Computed values

C1 Mo1 N2 Nb3 (space group Imm2)
functional: r2SCAN+SOC
density of states within about 0.2 eV of the Fermi level: 0.362 states/eV per atom